MACE-MPA-0+D3(BJ) (machine-learned potential) predicts that Ca2GaNbO6 (I4/m) (remark: without LO-TO splitting) has a maximum zone-center phonon frequency (no LO-TO splitting) of 810 cm^-1. AM05 gives AgInSn2 (P4/mmm) (+2.25% shear strain between [100] and [001]) (remark: without LO-TO splitting) a maximum zone-center phonon frequency (no LO-TO splitting) of 120 cm^-1. r2SCAN+D3(BJ) predicts that I6MgPb2 (C2/m) (+1.5% uniaxial strain along [010]) (remark: without LO-TO splitting) has a maximum zone-center phonon frequency (no LO-TO splitting) of 211 cm^-1. EAM (force field) predicts that hcp Co (P63/mmc) (+2% uniaxial strain along [1-100]) (remark: without LO-TO splitting) has a maximum zone-center phonon frequency (no LO-TO splitting) of 361 cm^-1. HSE predicts that Cl2I4Rb2Ti (C2/m) (remark: without LO-TO splitting) has a maximum zone-center phonon frequency (no LO-TO splitting) of 367 cm^-1. GGA-PBEsol gives Li2HgBr2I2 (P1) (remark: without LO-TO splitting) a maximum zone-center phonon frequency (no LO-TO splitting) of 346 cm^-1. r²SCAN predicts that Al2GeS (I-42d) (-1% biaxial strain in the (110) plane) (remark: without LO-TO splitting) has a maximum zone-center phonon frequency (no LO-TO splitting) of 405 cm^-1. GGA-PBEsol gives BrMgSbTe2 (C2/m) (remark: without LO-TO splitting) a maximum zone-center phonon frequency (no LO-TO splitting) of 252 cm^-1.